Computed values

We ran rev-vdW-DF2 on the reaction Ti(N(CH3)2)2Cl2* + H* → Ti(N(CH3)2)Cl2* + HN(CH3)2* on Si-terminated C54-TiSi2(111) (remark: this method puts whole depositions too far uphill) and found that its ΔE_rxn (species adsorbed separately) is 0.19 eV. We ran rev-vdW-DF2//r2SCAN+rVV10 on the reaction Hf(NMe2)4 → Hf(NMe2)3* + NMe2* (Hf(NMe2)4 = tetrakis(dimethylamido)hafnium) at a full inhibitor layer of iodoethane (bound by EtI → C2H5* + I*; 2.7 per nm²) on bare Cu(111) (1.48 nm² cell) (remark: not checked against measurements; the inhibitors move aside, over an unknown barrier) and found that its reaction energy from the separated reactants to the adsorbed products is 0.29 eV.